{"formula": "amorphous Al2O3 film on amorphous SiO2", "case": "Si atom (bonded to 1 H at 1.47 Å and 3 O at 1.62 to 1.63 Å; bonded to the added H; 2.6 Å into the amorphous SiO2 from the interface) at interstitial H (charge -1; 3.8 Å into the amorphous SiO2 from the interface) in a stack", "xc": "HSE06 ΔSCF", "remark": "atoms' shifts narrowly missed their lab check; one small model of the interface; atoms move off their sites; the frozen core made Si's shifts 12% too large in test molecules", "core-level Si 2p binding-energy shift (relative to the same atom without the defect) [eV]": -1.52}
{"formula": "monoclinic HfO2", "case": "Ba–vacancy complex (Ba_Hf–V_O), on the O site with 3 Hf neighbours at a mean 2.08 Å, net spin 0 μB at charge +2 and 1 μB at charge +1", "xc": "HSE06", "remark": "one charge is never the lowest (negative U); one vibration describes it poorly; from an extrapolated curve; such values missed their lab check", "Huang Rhys factor (charge +2, from the geometry of charge +1)": 47, "Huang Rhys factor (charge +1, from the geometry of charge +2)": 140}
{"formula": "amorphous oxide with a metal composition of In:Ga:Zn = 3:2:1", "case": "Zn atom (bonded to 5 O; 3.92 Å from the defect) at an O vacancy holding one H (charge +1; as H on metal; the missing O was bonded to 1 In, 2 Ga and 1 Zn; nearest metals Ga at 1.9 Å, In at 2.4 Å, Zn at 2.5 Å, Ga at 2.6 Å and Ga at 3.5 Å)", "xc": "LAK on r²SCAN geometries", "remark": "such values missed their lab check; a learned potential made the glass; the sign means little, as η is near 1", "quadrupole coupling C_Q of ⁶⁷Zn [MHz]": 10.7}
{"formula": "zinc-blende CdTe", "sg": "F-43m, cubic", "case": "substitutional P impurity at the Cd site", "xc": "DD-RSH-CAM", "distance from the P atom to its nearest neighbour, Te (charge +1) [Å]": 2.59, "displacement of the P atom from the lattice site (charge +1) [Å]": 0.13, "distance from the P atom to its nearest neighbour, Te (charge 0) [Å]": 2.62, "displacement of the P atom from the lattice site (charge 0) [Å]": 0.74, "distance from the P atom to its nearest neighbour, Te (charge -1) [Å]": 2.59, "displacement of the P atom from the lattice site (charge -1) [Å]": 1.10}
{"formula": "first-order saddle point on the gas-phase protolysis pathway from Sn(CH3)2(OH)2 + H2O to Sn(CH3)(OH)3 + CH4", "case": "singlet path", "xc": "ωB97X-D3(BJ)", "magnitude of the imaginary frequency [cm-1]": 1426, "total Hirshfeld charge on the first reactant's atoms [e]": 0.06}
{"formula": "the aqueous cleavage of the Hf-O bond of Hf(OSiH3)2(OH)-OSiH3 (a cluster model of a silicate of Hf) by HF with H3O⁺", "case": "3 further explicit waters, etchant at 1 mol/L, its parts already together, a path on which the metal first binds the new group", "xc": "LC-ωPBE-D3(BJ)/SMD//B3LYP-D4", "remark": "this method missed its lab check; includes the metal's uptake of water; the metal may hold too few waters; forms with a further bridge, which can be much lower, were left out", "Gibbs energy of the reactant complex relative to the separated reactants (25 °C) [kJ/mol]": -67.6, "Gibbs energy of the first transition state relative to the separated reactants (Hf-F forms and H transfer, 25 °C) [kJ/mol]": -36.8, "Gibbs energy of the first intermediate relative to the separated reactants (with the bond whole and a new group other than water on the metal, 25 °C) [kJ/mol]": -83.0, "Gibbs energy of the second intermediate relative to the separated reactants (with the bond whole and a new group other than water on the metal, 25 °C) [kJ/mol]": -90.5, "Gibbs energy of the third transition state relative to the separated reactants (Hf-O breaks, 25 °C) [kJ/mol]": -65.7, "Gibbs energy of the product complex relative to the separated reactants (25 °C) [kJ/mol]": -91.7}
{"formula": "a-Ga-Zn-O (cation ratio Ga:Zn = 1:2)", "case": "O atom (bonded to 1 Ga and 3 Zn; to 1 Ga and 2 Zn without the defect; 3.47 Å from the defect) at interstitial H (charge -1; as a hydroxyl; nearest metals Ga at 2.4 Å, Ga at 2.5 Å, Zn at 2.8 Å, Ga at 2.8 Å and Zn at 3.3 Å)", "xc": "r2SCAN", "remark": "not checked against measurements; a learned potential made the glass; it may ionize in a larger cell; metals trap two of the electrons, and in HSE06 such forms are almost never as stable as charge +1; includes a lasting rearrangement of the glass; without the cell's charged background, about 0.2 eV higher per unit of positive charge; with the core hole its sign may differ", "initial-state O 1s binding-energy shift (relative to its element's mean in the defect-free film) [eV]": 0.56, "initial-state O 1s binding-energy shift (relative to the same atom without the defect) [eV]": 0.76}
{"formula": "single N atom inserted into amorphous Ta50C25N25", "case": "mean over cells, no tunneling", "xc": "r²SCAN + harmonic transition-state theory", "remark": "not checked against measurements; a most stable site has a host atom moved to another place, and a lower one may have been missed; a cell of the glass isn't fully settled; the settled glass's own saddles weren't calculated, which makes the barrier unsure; leaves out a cell with no converged saddle; exchange with the host's own atoms wasn't searched, and may be easier; for H in metallic glasses such barriers are mostly above the measured ones; a learned potential made the glass; may be off by several orders of magnitude", "log10 of the diffusivity in m²/s (25 °C)": -63.6, "log10 of the diffusivity in m²/s (100 °C)": -52.1, "log10 of the diffusivity in m²/s (400 °C)": -31.8}
{"formula": "Mo(110) with no preadsorbed species", "case": "band of the antisymmetric Mo-O stretch of O bonded to three Mo (the lower in wavenumber of 2 such; one mode per cell) at the reacting site after the step OH* → O* + H* (earlier: OH is adsorbed alone), 1.1 nm² cell", "xc": "rev-vdW-DF2", "remark": "such values missed their lab check in r2SCAN+rVV10; the product may have lower forms", "harmonic wavenumber [cm-1]": 350}
{"formula": "S_Al at the coincidence-site-lattice interface between Al-terminated θ-CuAl2(001) and Ta-terminated WC-type TaN(0001)", "case": "one solute atom per 1.08 nm², matched at 3:15 surface cells, rotated by 15°, TaN strained by 0.1% and -3.7%", "xc": "RPBE", "remark": "the same calculation in r2SCAN missed its lab check; an idealized interface, with no sites tried inside the TaN; the conductor would break within itself first; the fracture surfaces are metastable", "Rice-Wang change in the work of separation per solute atom (negative if embrittling) (solute on the TaN fracture surface) [eV]": -3.16}
{"formula": "ruthenium(0001) carrying a quarter monolayer of oxygen in hcp hollows, (2×2)", "case": "band of the C-C stretch of CH bonded to two C and Pt (mixed with the bend of CH bonded to two C and Pt; C-C stretch of CH3 bonded to C; the highest in wavenumber of 3 such; one mode per cell) at the reacting site after the step Pt(MeCp)Me3 → Pt(MeCp)Me2* + Me*, 1.0 nm² cell", "xc": "PBEsol", "remark": "not checked against measurements; the product may have lower forms", "infrared intensity (per cell, field normal to the surface) [km/mol]": 15}
{"formula": "the gas-phase protolysis Co(EtCp)2 + HCl → Co(EtCp)Cl + EtCpH", "case": "EtCpH: 1-ethylcyclopentadiene", "xc": "transition-state theory with Eckart tunneling on r²SCAN-D4//ωB97X-D3(BJ)", "remark": "the same calculation in ωB97M-V missed its lab check on rates; part of the path wasn't followed, so the barrier may be higher; needs a change of spin, so may be far slower", "log10 of the rate constant in cm³ molecule⁻¹ s⁻¹ (100 °C, quartet path, high-pressure limit)": -24.3, "log10 of the rate constant in cm³ molecule⁻¹ s⁻¹ (200 °C, quartet path, high-pressure limit)": -21.8, "log10 of the rate constant in cm³ molecule⁻¹ s⁻¹ (300 °C, quartet path, high-pressure limit)": -20.2, "log10 of the rate constant in cm³ molecule⁻¹ s⁻¹ (400 °C, quartet path, high-pressure limit)": -19.1}
{"formula": "Σ67 (337)[1-10] symmetric tilt grain boundary in rock-salt HfN", "xc": "PBEsol + Landauer transport", "remark": "the same calculation in r2SCAN missed its lab check on pure metals' clean boundaries", "specific resistance [fΩ m²]": 2.10, "mean electron reflection probability [%]": 70.7, "Landauer conductance per area [×10¹⁵ S/m²]": 0.3369}
{"formula": "otherwise clean (110)-oriented AlAs surface", "case": "reaction C2H5* → C2H5(g) (desorption of a radical) at a surface Al atom, a neighbouring As bears nothing, 1.36 nm² cell", "xc": "RPBE//r²SCAN+rVV10", "remark": "not checked against measurements", "desorption energy [eV]": 0.87}
{"formula": "fluorinated bixbyite In2O3(111), with 10.1 F per nm²", "case": "recoil ejection of InF from the surface, kick along the outward normal to the group InF as a whole with ligands that it shared with its neighbours, which has 2 In-O, 3 In-F and 1 F-In bonds to the surface and whose In lies 1.32 Å below the highest atom, 1.78 nm² cell at 0 K, one trajectory after a recoil of 11.77 eV, the departing fragment being the kicked atoms with any ligands that hung on them, less any that have broken away", "xc": "r²SCAN molecular dynamics", "kinetic energy of the departing fragment along the normal (at 14.14 fs) [eV]": 10.39, "kinetic energy of the departing fragment along the normal (at 26.03 fs) [eV]": 8.85, "kinetic energy of the departing fragment along the normal (at 41.62 fs) [eV]": 7.21, "kinetic energy of the departing fragment along the normal (at 57.14 fs) [eV]": 5.78, "kinetic energy of the departing fragment along the normal (at 75.17 fs) [eV]": 4.58, "kinetic energy of the departing fragment along the normal (at 95.58 fs) [eV]": 3.59}
{"formula": "alpha-Al2O3", "case": "Cl–Y complex (Cl_O–Y_Al), charge +2, spin 1/2, about C1 symmetry, nucleus: O with 4 Al at 1.87 to 2.01 Å, 2.47 Å from the atom with the most spin", "xc": "r²SCAN on HSE06 geometries", "net spin on the atom (in its Voronoi cell) [electrons]": 0.113}
{"formula": "a-In-Zn-O (cation ratio In:Zn = 5:1)", "case": "O atom (bonded to 2 In and 2 Zn; 3.18 Å from the defect) at interstitial H (charge -1; as H on metal; nearest metals In at 1.9 Å, In at 2.0 Å, In at 2.9 Å, In at 3.1 Å and In at 3.3 Å)", "xc": "r2SCAN", "remark": "not checked against measurements; a learned potential made the glass; usually not the lowest form at this charge; includes a lasting rearrangement of the glass; without the cell's charged background, about 0.2 eV higher per unit of positive charge; with the core hole its sign may differ", "initial-state O 1s binding-energy shift (relative to its element's mean in the defect-free film) [eV]": -0.15, "initial-state O 1s binding-energy shift (relative to the same atom without the defect) [eV]": 0.17}
{"formula": "a-SiO2 (4.1 Si-CH3/nm²)", "case": "surface O atom (bonded to Si, and to N of the adsorbate; 1.6 Å below the adsorbate-free surface's top heavy atom) beside adsorbed atomic N, coverage 0.69 per nm²", "xc": "HSE06 ΔSCF on r²SCAN+rVV10 geometries", "remark": "its lab check passed, but had no case like this; one small patch, and a learned potential made the glass; at best metastable, as a reacted form is lower; a bond of the surface opens", "core-level O 1s binding energy (from the vacuum level of the adsorbate-free surface, calibrated to one measured line) [eV]": 538.01, "core-level O 1s binding-energy shift (relative to the substrate's own line) [eV]": 0.73}
{"formula": "Pca2_1 Hf0.5Zr0.5O2(111) ferroelectric capacitor with Rh(111) electrodes under short-circuit boundary conditions", "case": "6 cation planes thick, ordered alloy, fcc Rh strained to fit the film, abrupt single-domain model, polarization counted from cubic fluorite, with 1/2 O removed and 1/2 F added for each outermost cation at its top interface, polarized toward the top interface, at the interface that the polarization points toward", "xc": "r²SCAN+rVV10", "remark": "not checked against measurements", "areal density of contacts from the film's O to the electrode's Rh [per nm²]": 4.4, "shortest length of contacts from the film's O to the electrode's Rh [Å]": 2.00, "mean length of contacts from the film's O to the electrode's Rh [Å]": 2.04, "areal density of contacts from the film's Hf to the electrode's Rh [per nm²]": 15.5, "shortest length of contacts from the film's Hf to the electrode's Rh [Å]": 2.77, "mean length of contacts from the film's Hf to the electrode's Rh [Å]": 3.21}
{"formula": "amorphous oxide with a metal composition of In:Ga:Zn = 2:1:2", "case": "In atom (bonded to 6 O; to 5 O without the defect; 3.65 Å from the defect) at an O vacancy (charge +2; the missing O was bonded to 1 In and 3 Zn; nearest metals Zn at 1.9 Å, Zn at 2.4 Å, Zn at 2.4 Å, In at 2.6 Å and Zn at 3.1 Å)", "xc": "r2SCAN", "remark": "such values missed their lab check, which had only other elements; a learned potential made the glass", "quadrupole coupling C_Q of ¹¹⁵In [MHz]": -336, "field-gradient asymmetry η": 0.15}
{"formula": "4H-SiC", "sg": "P6_3mc, hexagonal", "case": "Al–C complex (Al_Si–C_i), 4H polytype, charge +1, on the Si site with 4 C at 1.89 to 1.90 Å and the C site with 4 Si at 1.89 Å, atom: Si with 4 C at 1.84 to 1.88 Å, 2.6 Å from the defect", "xc": "PBEsol ΔSCF on r²SCAN geometries", "remark": "such values missed their lab check; the frozen core may make Si's shifts 10 to 20% too large", "core-level Si 2p binding-energy shift (relative to the same site in the perfect crystal) [eV]": 0.76, "core-level Si 2p binding-energy shift (relative to the mean over Si's sites in the perfect crystal) [eV]": 0.78}
{"formula": "reactant complex of the gas-phase protolysis ScCp2Cl + HCOOH → Sc(HCOO)Cp2 + HCl", "case": "singlet", "xc": "PW6B95-D3(BJ)//ωB97X-D3(BJ)", "remark": "not checked against measurements", "enthalpy at 298 K relative to the separated reactants [kJ/mol]": -107.4}
{"formula": "monoclinic ZrO2", "sg": "P21/c", "case": "Mn on Zr's site, charge +1, spin 2, about C1 symmetry, nucleus: O with 1 Mn at 2.05 Å and 2 Zr at 2.36 to 2.37 Å, 2.05 Å from the atom with the most spin", "xc": "PBEsol on HSE06 geometries", "isotropic ¹⁷O hyperfine coupling a [MHz]": -5.57, "axial ¹⁷O hyperfine coupling b (A∥ = a + 2b) [MHz]": -21.7, "quadrupole coupling eQVzz/h of ¹⁷O [MHz]": -7.27, "net spin on the atom (in its Voronoi cell) [electrons]": 0.589}
{"formula": "perovskite SrZrO3 with 1 Ce for Zr in 8 formula units", "case": "stress-free, space group P-1, pseudocubic axes a ≤ b ≤ c, single domain at 0 K and fixed strain", "xc": "r²SCAN+rVV10 with PBEsol's Born charges and ε∞", "remark": "this method missed its lab check", "mean static permittivity": 35.3, "static permittivity along a": 38.5, "static permittivity along b": 33.2, "static permittivity along c": 34.3}